Computed values

According to PET-OMat-S (machine-learned potential), neutral V$_{In}$ in InSc$_2$MgN (space group P4/mmm) (30-atom host supercell, chemical potentials taken from the elemental phases) has an E$_f$ of 2.64 eV.
At the DFT-PBEsol level, neutral Cu$_{i}$ in Mo$_2$FeCsO$_8$ (space group P$\bar{3}$) (36-atom host supercell, chemical potentials taken from the elemental phases) (remark: not the ground state) shows an E$_f$ of 0.71 eV.
According to DFT-PBEsol, a neutral Se vacancy (next to 1 Ga and 2 In) in a sheet of InGa3Se3S (32-atom cell, from the pure elements) has an E$_f$ of 1.67 eV.
At the PET-MAD-S 1.6 (machine-learned potential) level, a neutral Ta-on-Pt antisite (next to 3 S and 3 Se) in TaPt2S2Se4 (space group P3m1) (36-atom cell, from the pure elements) (remark: doubtful: it includes the strain energy of another functional's geometry) shows an E$_f$ of -1.17 eV.
At the SevenNet-0 (machine-learned potential) level, neutral Ag$_{Zn}$ in Zn$_4$Ag$_8$La (space group C2/m) (26-atom host supercell, chemical potentials taken from the elemental phases) shows an E$_f$ of 0.25 eV.
According to SevenNet-l3i5 (machine-learned potential), neutral V$_{Ga}$ in GaNi$_2$Mg$_3$ (space group Fd$\bar{3}$m) (24-atom host supercell, chemical potentials taken from the elemental phases) has an E$_f$ of 2.31 eV.
At the DFT-PBEsol level, a neutral Br vacancy (site 1 of 2) in Cs2AsBr5 (space group I4mm) (32-atom cell, from the pure elements) shows an E$_f$ of 1.77 eV.
At the BEEF-vdW level, neutral V$_{Cr}$ in CrMoSc$_2$ (space group P4mm) (32-atom host supercell, chemical potentials taken from the elemental phases) (remark: doubtful: it includes the strain energy of another functional's geometry) shows an E$_f$ of 1.59 eV.
At the PET-MAD-S 1.6 (machine-learned potential) level, neutral V$_{As}$ (site 1 of 2) in TiSc$_5$As$_6$ (space group C2/m) (36-atom host supercell, chemical potentials taken from the elemental phases) shows an E$_f$ of 3.56 eV.
According to DFT-HSE06, neutral Mg$_{Zr}$ (6-fold site) in Zr$_3$MgC$_2$ (space group P6$_3$/mmc) (36-atom host supercell, chemical potentials taken from the elemental phases) (remark: doubtful: it includes the strain energy of another functional's geometry) has an E$_f$ of 3.74 eV.
At the rVV10 level, neutral V$_{Bi}$ (site 2 of 2) in Bi$_4$InSe$_7$ (space group P$\bar{3}$m1) (36-atom host supercell, chemical potentials taken from the elemental phases) shows an E$_f$ of 2.42 eV.
According to DFT-HSE06, a neutral Fe-on-Al antisite (12-fold site) in ZrFe4Al8 (space group I4/mmm) (26-atom cell, from the pure elements) (remark: doubtful: it includes the strain energy of another functional's geometry) has an E$_f$ of -0.12 eV.
At the rev-vdW-DF2 level, neutral H$_{i}$ in Nb$_2$Zr$_3$N$_5$ (space group C2/m) (30-atom host supercell, chemical potentials taken from the elemental phases) (remark: doubtful: it includes the strain energy of another functional's geometry) shows an E$_f$ of 1.42 eV.
At the DFT-HSE06 level, neutral H$_{i}$ in VInCaF$_6$ (space group P312) (27-atom host supercell, chemical potentials taken from the elemental phases) (remark: doubtful: it includes the strain energy of another functional's geometry) shows an E$_f$ of 2.26 eV.
According to r²SCAN+rVV10, neutral Mo$_{Co}$ in Co$_3$Mo$_4$ (space group Cmmm) (Co-rich case, periodic cell with 28 atoms) has an E$_f$ of 0.32 eV.
At the DFT-HSE06 level, neutral V$_{Au}$ in ordered Ba$_{0.75}$Sr$_{0.25}$Au (space group Im$\bar{3}$m) (32-atom host supercell, chemical potentials taken from the elemental phases) (remark: doubtful: it includes the strain energy of another functional's geometry) shows an E$_f$ of 1.15 eV.
At the mBEEF level, a neutral vanadium antisite on the Mo site in AuMoV$_2$ (space group P4/mmm) (32-atom host supercell, chemical potentials taken from the elemental phases) (remark: doubtful: it includes the strain energy of another functional's geometry) shows an E$_f$ of 0.05 eV.
At the DFT-r2SCAN level, neutral Sn$_{Fe}$ in Sn$_7$Fe$_3$ (space group Im$\bar{3}$m) (Fe-rich case, periodic cell with 40 atoms) shows an E$_f$ of -0.45 eV.
According to r²SCAN+rVV10, neutral V$_{Ba}$ in cubic double perovskite ReZnBa$_2$O$_6$ (40-atom host supercell, chemical potentials taken from the elemental phases) has an E$_f$ of 5.50 eV.
At the DFT-HSE06 level, neutral V$_{In}$ in In$_2$La$_6$O (space group Fm$\bar{3}$m) (36-atom host supercell, chemical potentials taken from the elemental phases) (remark: doubtful: it includes the strain energy of another functional's geometry) shows an E$_f$ of 3.45 eV.
According to DFT (LDA), neutral Sc$_{i}$ in Sc$_4$GeSe$_3$ (space group I4/mmm) (32-atom host supercell, chemical potentials taken from the elemental phases) (remark: doubtful: it includes the strain energy of another functional's geometry) has an E$_f$ of 3.21 eV.
According to DFT-PBEsol, neutral F$_{i}$ in BiHgCsF$_6$ (space group P312) (27-atom host supercell, chemical potentials taken from the elemental phases) has an E$_f$ of -0.81 eV.
According to DFT-r2SCAN, neutral V$_{Ba}$ (site 1 of 2) in Au$_2$PtIrBa$_6$ (space group R3) (30-atom host supercell, chemical potentials taken from the elemental phases) has an E$_f$ of 2.41 eV.
At the PET-OMAD-S (machine-learned potential) level, neutral Au$_{Al}$ in AlAuNiZr (space group P$\bar{6}$m2) (32-atom host supercell, chemical potentials taken from the elemental phases) shows an E$_f$ of 0.94 eV.
At the MS-PBEl level, neutral N$_{i}$ in Cu$_4$Ca$_3$ (space group R$\bar{3}$) (Cu-rich case, periodic cell with 28 atoms) (remark: doubtful: it includes the strain energy of another functional's geometry) shows an E$_f$ of -0.10 eV.
At the r²SCAN+D3(BJ)+SOC level, neutral Se$_{Hg}$ in Zn$_2$HgSe$_2$Te (space group P3m1) (24-atom host supercell, chemical potentials taken from the elemental phases) (remark: doubtful: it includes the strain energy of another functional's geometry) shows an E$_f$ of 1.96 eV.
At the DFT-HSE06 level, neutral V$_{Zn}$ in Al$_2$ZnNi$_5$ (space group Cmmm) (32-atom host supercell, chemical potentials taken from the elemental phases) (remark: doubtful: it includes the strain energy of another functional's geometry) shows an E$_f$ of 2.20 eV.
According to PET-OMAD-S (machine-learned potential), a neutral Ba vacancy (next to 7 Ag) in Ba4Ag3Cu (space group Pmm2) (32-atom cell, from the pure elements) has an E$_f$ of 1.49 eV.
At the BEEF-vdW level, neutral C$_{i}$ in Pt$_8$LaSr$_3$ (space group Cm) (36-atom host supercell, chemical potentials taken from the elemental phases) (remark: doubtful: it includes the strain energy of another functional's geometry) shows an E$_f$ of 2.34 eV.
According to DFT-r2SCAN, neutral V$_{Te}$ (site 2 of 2) in a sheet of ordered MoSe$_{1.6}$Te$_{0.4}$ (30-atom host supercell, chemical potentials taken from the elemental phases) has an E$_f$ of 2.31 eV.
According to DFT-HSE06, neutral V$_{Te}$ (site 4 of 4) in Zn$_5$Mg$_2$Te$_7$ (space group Imm2) (28-atom host supercell, chemical potentials taken from the elemental phases) (remark: doubtful: it includes the strain energy of another functional's geometry) has an E$_f$ of 3.45 eV.
At the DFT-HSE06 level, neutral V$_{In}$ in InYSe$_3$ (space group R$\bar{3}$) (30-atom host supercell, chemical potentials taken from the elemental phases) (remark: doubtful: it includes the strain energy of another functional's geometry) shows an E$_f$ of 5.39 eV.